Computed values

sapphire (Al₂O₃), fluorine–zinc defect pair (F_O–Zn_Al), charge +1, spin 1/2, about C1 symmetry, nucleus: F with 2 Al at 1.89 to 1.96 Å, part of the defect, 2.72 Å from the atom with the most spin by DD-PBE0 on HSE06 geometries -> isotropic ¹⁹F hyperfine coupling constant -13.5 MHz, axial component b of the fluorine-19 hyperfine interaction (A∥ = a_iso + 2b) 2.28 MHz, Voronoi atomic spin population ρ -0.002 electrons
α-quartz SiO₂, fluorine–zirconium defect pair (F_O–Zr_Si), charge 0, spin 1/2, about C1 symmetry, nucleus: F with 1 Si at 1.69 Å and 1 Zr at 2.24 Å, part of the defect, 2.24 Å from the atom with the most spin by DD-PBE0 on HSE06 geometries (remark: this charge is never the stable one) -> isotropic ¹⁹F hyperfine coupling constant 528 MHz, axial component b of the fluorine-19 hyperfine interaction (A∥ = a_iso + 2b) 122 MHz, Voronoi atomic spin population ρ 0.105 electrons
monoclinic ZrO₂ [P2₁/c], fluorine–yttrium defect pair (F_O–Y_Zr), charge +1, spin 1/2, on the O site with 3 Zr at a mean 2.09 Å, about C1 symmetry, nucleus: F with 2 Zr at 2.13 to 2.29 Å and 1 Y at 2.23 Å, part of the defect, 2.82 Å from the atom with the most spin by r²SCAN on HSE06 geometries (remark: in a test radical the isotropic part was over 25% off the all-electron value) -> isotropic ¹⁹F hyperfine coupling constant 2.82 MHz, axial component b of the fluorine-19 hyperfine interaction (A∥ = a_iso + 2b) 6.21 MHz
ordered Hf₀.₅Zr₀.₅O₂ [Pc], fluorine–fluorine defect pair (F_O–F_O), polar orthorhombic phase, Hf and Zr in alternate (001) planes, charge -1, spin 1/2, on the O site with 1 Hf and 2 Zr at a mean 2.11 Å and the O site with 1 Hf and 2 Zr at a mean 2.11 Å, about C1 symmetry, nucleus: F with 1 Hf at 2.19 Å, 2 Zr at 2.20 to 2.34 Å and 1 O at 2.49 Å, part of the defect, 2.2 Å from the atom with the most spin by r²SCAN on HSE06 geometries (remark: this charge is never the stable one; in a test radical the isotropic part was over 25% off the all-electron value) -> isotropic ¹⁹F hyperfine coupling constant 64.7 MHz, axial component b of the fluorine-19 hyperfine interaction (A∥ = a_iso + 2b) 32.1 MHz
4H-SiC [P63mc], F on C's site next to Ge on Si's site, 4H polytype, charge 0, spin 1/2, on the hexagonal site of Si and the quasi-cubic site of C, about C1 symmetry, nucleus: F with 1 Si at 1.65 Å, part of the defect, 2.27 Å from the atom with the most spin by PBEsol on HSE06 geometries (remark: in a test radical the isotropic part was over 25% off the all-electron value) -> isotropic ¹⁹F hyperfine coupling constant 126 MHz, axial component b of the fluorine-19 hyperfine interaction (A∥ = a_iso + 2b) 14.2 MHz
HfSiO₄ [I4₁/amd], fluorine–yttrium defect pair (F_O–Y_Hf), charge -1, spin 1/2, about Cs symmetry, nucleus: F with 1 Si at 1.95 Å, 1 Hf at 2.34 Å and 1 Y at 2.34 Å, part of the defect, 1.95 Å from the atom with the most spin by hybrid DFT (HSE06) (remark: this charge is never the stable one; in a test radical the isotropic part was over 25% off the all-electron value) -> isotropic ¹⁹F hyperfine coupling constant -4.14 MHz, axial component b of the fluorine-19 hyperfine interaction (A∥ = a_iso + 2b) 1.55 MHz
rutile (TiO₂), aluminum–fluorine defect pair (Al_Ti–F_O), charge +1, spin 1/2, about C1 symmetry, nucleus: F with 1 Al at 1.92 Å and 2 Ti at 2.16 to 2.21 Å, part of the defect, 2.78 Å from the atom with the most spin by r²SCAN on HSE06 geometries (remark: in a test radical the isotropic part was over 25% off the all-electron value) -> isotropic ¹⁹F hyperfine coupling constant -8.94 MHz, axial component b of the fluorine-19 hyperfine interaction (A∥ = a_iso + 2b) 0.81 MHz
rutile SnO2 [P42/mnm], Al on Sn's site next to F on O's site, charge +1, spin 1/2, about Cs symmetry, nucleus: F with 2 Sn at 2.18 to 2.19 Å and 1 Al at 2.21 Å, part of the defect, 2.98 Å from the atom with the most spin by r²SCAN on HSE06 geometries (remark: in a test radical the isotropic part was over 25% off the all-electron value) -> isotropic ¹⁹F hyperfine coupling constant -7.42 MHz, axial component b of the fluorine-19 hyperfine interaction (A∥ = a_iso + 2b) 0.38 MHz
m-HfO₂, fluorine–yttrium defect pair (F_O–Y_Hf), charge +1, spin 1/2, on the O site with 3 Hf at a mean 2.08 Å, about C1 symmetry, nucleus: F with 2 Hf at 2.11 to 2.26 Å and 1 Y at 2.23 Å, part of the defect, 2.82 Å from the atom with the most spin by DD-PBE0 on HSE06 geometries -> isotropic ¹⁹F hyperfine coupling constant 0.69 MHz, axial component b of the fluorine-19 hyperfine interaction (A∥ = a_iso + 2b) 4.60 MHz, Voronoi atomic spin population ρ 0.001 electrons